Calculated properties

When Pca2₁ Hf0.5Zr0.5O2 with Y on 6.25% and Ta on 6.25% of the cation sites ((001)-oriented film, ε = -2% (biaxial), one Hf14Zr14Y2Ta2O64 special quasirandom structure, monodomain, x1 along the long cell axis, x3 along P referenced to fluorite) is calculated with GGA-PBEsol (remark: not checked against measurements), the elastic constant C44 is 87 GPa, the elastic constant C55 is 96 GPa and the elastic constant C66 is 142 GPa. We ran RPBE//rev-vdW-DF2 on the reaction CH3NH2* → CH3* + NH2* on Si-terminated hexagonal MoSi2(10-11) and found that its activation barrier from the adsorbed reactant is 2.24 eV and its energy of the transition state relative to the gas-phase reactant is 1.60 eV. We ran PBE0-D3(BJ)//ωB97X-D3(BJ) on the gas-phase electron–TaHCl collision process yielding the TaH⁺ fragment ion, a neutral Cl atom and 2 free electrons (remark: not checked against measurements; a ground state's spin is unsure) and found that its thermochemical threshold energy at 0 K is 12.12 eV. When an isolated system of one neutral helium atom and one neutral manganese atom (interaction energy as a fraction of the bare internuclear repulsion, lowest state identified) is calculated with scalar-relativistic r2SCAN (remark: not checked against measurements), the screening function (2 Å apart) is 0.00183, the screening function (2.2 Å apart) is 0.00140, the screening function (2.4 Å apart) is 0.00106, the screening function (2.6 Å apart) is 0.000783, the screening function (2.8 Å apart) is 0.000566 and the screening function (3 Å apart) is 0.000398.